Calculated properties

formula, symmetry, system, functional, result
CrPdO4, I41md, "(110) face, 8.9 Å slab", DFT-PBEsol, density of states within about 0.2 eV of the Fermi energy 0.326 states/eV per atom; spin polarization ratio near the Fermi energy 37.86 %; maximum site-projected spin moment 1.473 μ_B
MoTa2, P4/nmm, -, DFT-PBEsol, density of states within about 0.2 eV of the Fermi energy 0.890 states/eV per atom; isotropic shear modulus μ (Hill approximation) 77.92 GPa; isotropic Young's modulus in the Voigt–Reuss–Hill (VRH) scheme 209.9 GPa; stiffness matrix element C11 346.3 GPa; stiffness matrix element C12 174.0 GPa; stiffness matrix element C13 176.1 GPa
MnFeGe, Pmmn, -, PBEsol+SOC, density of states within about 0.2 eV of the Fermi energy 0.595 states/eV per atom; maximum site-projected spin moment 2.890 μ_B; largest orbital moment magnitude on any atom 0.057 μ_B
AlIn2Zr, I4/mmm, "(100) face, 6.2 Å slab", DFT (LDA), density of states within about 0.2 eV of the Fermi energy 0.722 states/eV per atom